Computed values

## SnGeSb<sub>2</sub>Se<sub>2</sub>Te<sub>3</sub> [No. 8]
GGA-PBEsol results
remark: doubtful: the cell and its end members may not have kept one structure
Ge<sub>2</sub>Sb<sub>2</sub>Se<sub>2</sub>Te<sub>3</sub>–Sn<sub>2</sub>Sb<sub>2</sub>Se<sub>2</sub>Te<sub>3</sub> mixing energy (Cm endmembers as reference): -7.528 meV/atom